First-principles data

When W2SiP [P4mm] is calculated with GGA-PBEsol, the E_f is -0.38 eV/atom.